DFT results

Ti3V2Mo [Cmmm] by HSE06 (remark: not the ground state; doubtful: the cell and its end members may not have kept one structure) => V5Mo–Ti5Mo mixing energy (Cmmm endmembers as reference) 114.5 meV atom⁻¹